Computed values

Task: estimate the r2SCAN+rVV10 result for a neutral Ca vacancy in Ca2TiO4 (space group Fddd) (28-atom cell, from the pure elements) (remark: doubtful: it includes the strain energy of another functional's geometry).
Answer: formation energy 10.39 eV

Q: What does r²SCAN give for K4Cu2SbBi (space group Amm2, no. 38)?
A: The volume is 33.3 Å³ per atom.

When ZnSe (F-43m) is measured, the formation enthalpy is -163 kJ/mol (298 K).
Task: estimate the PET-OMat-S+D3(BJ) (machine-learned potential) result for ZnSe (space group R3m, no. 160).
Answer: formation energy -0.65 eV per atom

Task: estimate the DFT-LDA result for a neutral rubidium vacancy (site 3 of 3) in Au2KRb3Sb2 (space group Pm, no. 6) (32-atom simulation cell) (remark: doubtful: the moment doesn't fit the electron count, so bands are partly filled on this k-mesh).
Answer: net spin moment of the cell 0.538 μB and largest spin moment on one atom 0.105 μB

Q: What does r2SCAN+SOC give for the (110) surface of PtGaGe (space group F-43m) (8.4 Å film)?
A: The work function is 4.87 eV.

Task: estimate the HSE result for the Al2Ga2NP3 (010) surface (space group Cm, no. 8) (9.1 Å slab).
Answer: electron affinity 4.09 eV

Task: estimate the r²SCAN result for a rhodium-on-gallium substitution in Ga2S2Te (space group I41md, no. 109) (substitution level 1/16).
Answer: substitution energy 2.24 eV

Q: What does GGA-PBEsol give for Cs4TeSSe4 (space group Cm)?
A: The mean electron effective mass is 0.53 electron masses.

Q: What does HISS give for the VAgBaTe3 (010) surface (space group P21/m, no. 11) (8.5 Å slab)?
A: The net magnetic moment is 0.33 μB per atom.

Task: estimate the GGA-PBEsol result for the ilmenite-type MnNaCl3 (10-11) surface (10.8 Å slab).
Answer: electron affinity 3.37 eV

Task: estimate the GGA-PBEsol result for RbK3Ge2I8 (space group Amm2, no. 38) (remark: doubtful: it relaxed to a cell whose proportions differ from the given one's by over 8%).
Answer: hole mass (harmonic mean over directions) 0.110 m_e and energy of mixing from Rb2GeI4 and K2GeI4 in the I4/mmm structure 0.521 meV/atom

Q: What does r²SCAN give for the MoW2Ta (110) surface (space group P4mm, no. 99) (9.0 Å slab)?
A: The density of states within about 0.2 eV of the Fermi level is 0.648 states/eV per atom.

Q: What does HSE give for a neutral Al-on-S antisite (2-fold site) in Al2S3 (space group I41md) (40-atom cell, S-rich)?
A: The formation energy is 7.43 eV.

Q: What does r2SCAN+D3(BJ)-ATM give for the (100) surface of Mg2ZnN2 (space group C2/m) (18.5 Å film)?
A: The ionization potential is 4.50 eV.

Task: estimate the r2SCAN+SOC result for a bromine-on-carbon substitution (site 2 of 3) in Ti8C5 (space group R-3m, no. 166) (substitution level 1/10).
Answer: density of states within about 0.4 eV of the Fermi level 0.465 states/eV per atom

Task: estimate the GGA-PBEsol result for Be substituting for B (6-fold site) in α-B (space group R-3m) (1 in 48) (remark: doubtful: the moment doesn't fit the electron count, so bands are partly filled on this k-mesh).
Answer: net spin moment of the cell 0.852 μB and largest spin moment on one atom 0.180 μB

Task: estimate the GGA-PBEsol result for Li substituting for Ga (site 3 of 3) in Y2Au3Ga4Al (space group C222) (1 in 12).
Answer: density of states within about 0.4 eV of the Fermi level 0.408 states/eV per atom

Q: What does PET-OMat-S (machine-learned potential) give for the Al5Ni2Pt2Rh (110) surface (space group P4/mmm, no. 123) (8.3 Å slab)?
A: The surface energy is 1.34 J/m².

Task: estimate the OFR2 result for Au2AgI4 (space group C2, no. 5).
Answer: density of states within about 0.4 eV of the Fermi level 0.697 states/eV per atom

Task: estimate the PET-MAD-S 1.6 (machine-learned potential) result for Sc6As2PSb2Bi (space group C2/m, no. 12).
Answer: transverse speed of sound in a polycrystal 3.032 km/s and elastic Debye temperature 352.9 K

Q: What does MACE-MPA-0 (machine-learned potential) give for a neutral O vacancy (site 1 of 2) in Sc2PbZrO6 (space group R3) (30-atom cell, from the pure elements)?
A: The formation energy is 5.62 eV.

Q: What does SevenNet-l3i5 (machine-learned potential) give for a neutral carbon vacancy (site 1 of 2) in In2Zr8C3N3 (space group P-3m1, no. 164) (48-atom supercell, referenced to the pure elements)?
A: The formation energy is 1.16 eV.

Q: What does r²SCAN give for a neutral argon interstitial defect in Sn3LaBa4O12 (space group Im-3m, no. 229) (40-atom supercell, referenced to the pure elements) (remark: doubtful: it includes the strain energy of another functional's geometry)?
A: The formation energy is 5.29 eV.

Q: What does r²SCAN give for the Bi2In3Ca (001) surface (space group C2/c, no. 15) (8.9 Å slab) (remark: doubtful: the cells may differ in a second way, such as a distortion that only some of them made, so their differences needn't come from the stated change)?
A: The work function is 3.93 eV.